## Zr3O in No. 74
r²SCAN results
theoretical density: 6.68 g cm⁻³
energy above the lowest-energy combination of other phases: 6 meV/atom
atomization energy per atom: 6.49 eV atom⁻¹
density of states at the Fermi level: 0.31 per eV per atom

## Ru2SiO6 in No. 148
r²SCAN results
theoretical density: 5.25 g cm⁻³
energy above the lowest-energy combination of other phases: 304 meV/atom
atomization energy per atom: 5.31 eV atom⁻¹

## Y2TiAl in No. 225
r²SCAN results
theoretical density: 4.23 g cm⁻³
energy above the lowest-energy combination of other phases: 118 meV/atom
atomization energy per atom: 4.28 eV atom⁻¹
density of states at the Fermi level: 0.59 per eV per atom

## Cd2AuSbS4 in No. 164
r²SCAN results
theoretical density: 5.32 g cm⁻³
energy above the lowest-energy combination of other phases: 56 meV/atom
atomization energy per atom: 2.96 eV atom⁻¹

## Ca2CuIn in Cmcm
r²SCAN results
theoretical density: 4.02 g cm⁻³
energy above the lowest-energy combination of other phases: 50 meV/atom
atomization energy per atom: 2.94 eV atom⁻¹
density of states at the Fermi level: 0.42 per eV per atom

## orthorhombic Cu3Ge, NM calculation
r²SCAN results
theoretical density: 8.84 g cm⁻³
atomization energy per atom: 3.88 eV atom⁻¹
density of states at the Fermi level: 0.262 per eV per atom

## Tl2Hg3Te4 in C2/c
PBEsol results
theoretical density: 9.00 g cm⁻³
energy above the lowest-energy combination of other phases: 12 meV/atom

## GaTi3O6 in No. 31
r2SCAN+U results
theoretical density: 4.42 g cm⁻³
energy above the lowest-energy combination of other phases: 35 meV/atom
density of states at the Fermi level: 0.08 per eV per atom

## Ag2CuPO4 in No. 14
r2SCAN+rVV10 results
theoretical density: 6.29 g cm⁻³
energy above the lowest-energy combination of other phases: 78 meV/atom
atomization energy per atom: 4.44 eV atom⁻¹

## BaPd3Si5 in No. 59
r²SCAN results
theoretical density: 6.15 g cm⁻³
energy above the lowest-energy combination of other phases: 108 meV/atom
atomization energy per atom: 4.62 eV atom⁻¹
density of states at the Fermi level: 0.29 per eV per atom

## ZnGaSe2 in Pmn21
r2SCAN+rVV10 results
theoretical density: 5.17 g cm⁻³
energy above the lowest-energy combination of other phases: 36 meV/atom
atomization energy per atom: 3.25 eV atom⁻¹

## MoSi2-type FeAl2
r²SCAN results
theoretical density: 4.81 g cm⁻³
atomization energy per atom: 4.21 eV atom⁻¹
density of states at the Fermi level: 0.007 per eV per atom

## BaZrSe2S in No. 62
r2SCAN+rVV10 results
theoretical density: 5.29 g cm⁻³
energy above the lowest-energy combination of other phases: 2 meV/atom
atomization energy per atom: 5.36 eV atom⁻¹

## CsCeSiSe4 in P212121
r2SCAN+rVV10 results
theoretical density: 4.73 g cm⁻³
energy above the lowest-energy combination of other phases: -56 meV/atom
atomization energy per atom: 4.45 eV atom⁻¹
measured: CsCeSiSe4 (orthorhombic): density 4.727 g/cm³ (single crystal, calculated from X-ray cell)

## Ti2Ru2Si in R-3m
r²SCAN results
theoretical density: 7.73 g cm⁻³
energy above the lowest-energy combination of other phases: 148 meV/atom
atomization energy per atom: 6.07 eV atom⁻¹
density of states at the Fermi level: 0.49 per eV per atom

## Co8AlSi4 in No. 166
r²SCAN results
theoretical density: 7.33 g cm⁻³
energy above the lowest-energy combination of other phases: 32 meV/atom
atomization energy per atom: 4.97 eV atom⁻¹
density of states at the Fermi level: 0.53 per eV per atom